Computed values

tetragonal Cs3RbCl2Br2 [I4/mmm] by PBE+D3 → transverse speed of sound in a polycrystal 1.314 km/s, elastic Debye temperature 120.8 K